Calculated properties

| Formula | Space group | System | Functional | Remark | Result |
|---|---|---|---|---|---|
| Cu2O(100) with 5.6 bridging OH per 100 Å² (model for the native oxide on copper) | - | (2,4-dimethylpentadienyl)(ethylcyclopentadienyl)ruthenium adsorbed, 1.43 nm² cell | rev-vdW-DF2//r2SCAN+rVV10 | not checked against measurements; crowded by its periodic images | molecular adsorption energy (negative if bound) -0.90 eV |
| boron nitride (BN) | F-43m | Cl on the N site, charge +2 | HSE06 (partly with r2SCAN force constants) + T-matrix | not checked against measurements; the defect's scattering is probably a little low; a weak resonance can come from the cell's size; from a small supercell, whose images affect the defect strongly | phonon frequency at the scattering resonance 11 THz |
| AlCl3F adsorbed on Al/Ir-terminated IrAl(110) | - | - | rev-vdW-DF2 | some starts fell apart, so it may be short-lived | nearest-neighbour Cl_ads–Ir_surf distance 2.60 Å; nearest-neighbour F_ads–Al_surf distance 1.95 Å; longest Al–Cl bond in the adsorbed species 2.18 Å; Al–F bond length in the adsorbate 1.74 Å |
| OH-terminated α-cristobalite SiO2(101) with 4.9 single Si-OH groups per nm² | - | band of the Si-O stretch of O bonded to Hf and Si (mixed with the Hf-O stretch of O bonded to Hf and Si; one mode per cell) at the reacting site before the step Hf-O-H* + SiCl4 → Hf-O-SiCl3* + HCl (earlier: HfCl4 binds at O-H and loses Cl as HCl, then H2O replaces the grafted group's Cl with OH, releasing HCl (three times)), 1.6 nm² cell | GGA-PBEsol | such values missed their lab check in r2SCAN+rVV10 | harmonic vibrational frequency 1036 cm⁻¹ |
| bare (0001)-oriented ruthenium surface | - | Cl atom (in C3H7Cl2Si; bonded to Si, and to Ru of the surface; one of 2 alike) of reacted Si(nPr)Cl3 (split into C3H7Cl2Si (on Ru) and Cl (on Ru)), coverage 0.99 per nm² | RPBE ΔSCF on r2SCAN+rVV10 geometries | its lab check passed, but had no case like this; other products may be lower | chlorine 2p3/2 electron binding energy below the Fermi level after calibration against a single experimental peak 199.14 eV |
| hexagonal La2O3 | P-3m1 | Si on La's site next to a vacancy of O, in its lowest form at each charge | r²SCAN | the supercell may bias an open shell's anisotropy; not checked against measurements | ∂E^f/∂ε_biax, (001) plane, tensile ε > 0, q = +2, E_F = VBM 276 meV/%; strain derivative of the defect formation energy for uniaxial stress along [100] (tensile strain positive), charge state +2, E_F at the VBM, minimum over defect orientations 4 meV/%; formation energy change per unit tensile strain under [100] uniaxial stress, highest value over orientations, q = +2, E_F at the valence band maximum 77 meV/% |
| CoSi2(001)/Pca2_1-Hf0.5Zr0.5O2(001)/CoSi2(001) junction in short circuit with Si termination of both electrodes | - | 8 cation planes thick, ordered alloy, fluorite-type CoSi2 strained to fit the film, abrupt single-domain model, polarization counted from cubic fluorite | PBEsol with a finer k-mesh on r2SCAN+rVV10 geometries | the same calculation in HSE06 missed its lab check; the electrode is strained by up to 5.1% | conduction-band offset from the electrode Fermi level (P away from the interface) 1.31 eV; Φ_n (P pointing toward the interface) 1.24 eV; hole Schottky barrier height with polarization pointing away from the interface 2.71 eV; p-type Schottky barrier with polarisation pointing towards the interface 2.78 eV |
| aqueous conversion of [Mg(HPO4)(H2O)5] (octahedral, singlet, ligand bound by 1 phosphoryl O, protonated at phosphoryl O) to [Mg(HPO4)(H2O)4] (trigonal bipyramidal, singlet, ligand bound by 1 phosphoryl O, protonated at phosphoryl O) | - | balanced by liquid water; ligand, in any protonation state: phosphate | LC-ωPBE-D3(BJ)/SMD//B3LYP-D4 with no outer waters | not checked against measurements | standard free energy change ΔG° at 25 °C 14.7 kJ mol⁻¹ |
| bimolecular gas-phase exchange PtCl2(CO)2 + SiH(CH3)3 → PtHCl(CO)2 + SiCl(CH3)3 | - | - | transition-state theory with Eckart tunneling on PBE0-D3(BJ)//ωB97X-D3(BJ) | not checked against measurements; a far lower saddle may exist | log₁₀[k_∞(100 °C)/(cm³ molec⁻¹ s⁻¹)] -26.7; log₁₀[k_∞(200 °C)/(cm³ molec⁻¹ s⁻¹)] -24.2; log₁₀[k_∞(300 °C)/(cm³ molec⁻¹ s⁻¹)] -22.5; log₁₀[k_∞(400 °C)/(cm³ molec⁻¹ s⁻¹)] -21.3 |
| glassy Si4O5N2 | - | one CO molecule, at one cell's lowest site, centred 2.69 Å from the nearest atom of the undisturbed glass, closest contact C to O 2.78 Å | PBE0-D3(BJ) on r2SCAN+rVV10 geometries | not checked against measurements; a learned potential made the glass; for the intact gas, which may also react with the glass | insertion energy (from the gas phase, negative when bound) -0.14 eV |
| vacant O site near the boundary between non-crystalline HfO2 and non-crystalline SiO2 | - | 1.5 Å into the amorphous SiO2 from interface 1, total charge 0, reaction: the O vacancy + H2 → 2 H on its cations | HSE06 + transition-state theory with a kT/h prefactor | one path at one site in one model; the H2 is bound to the site; not checked against measurements | log10(k_reverse [s⁻¹]) at 125 °C, incl. ZPE 3.6; log10(k_reverse [s⁻¹]) at 400 °C, incl. ZPE 7.6 |
| fluorinated bixbyite Y2O3(111) with 3.1 F/nm² | - | reaction Y(acac)* + F* + Sn(acac)2(g) → Y(acac)2* + SnF(acac)(g) at a top Y atom (originally bonded to 3 O and 3 F), 1.94 nm² cell | ωB97M-V//r2SCAN+rVV10 | not checked against measurements; a state may be metastable | reaction energy of the ligand's uptake -0.08 eV |